{"formula": "monoclinic ordered Ta₀.₇₅Nb₀.₂₅C", "sg": "C2/m, #12", "xc": "PET-OMat-S (machine-learned potential)", "formation energy [eV/atom]": -0.6}
{"formula": "Si5C3Ge2", "sg": "R3m", "xc": "PBEsol", "formation energy [eV/atom]": 0.8}
{"formula": "HfSi2", "sg": "I4/mmm", "xc": "rev-vdW-DF2", "formation energy [eV/atom]": -0.3}
{"formula": "cubic AlAg", "sg": "Pm-3m, #221", "xc": "PET-OMAD-S (machine-learned potential)", "formation energy [eV/atom]": 0.0}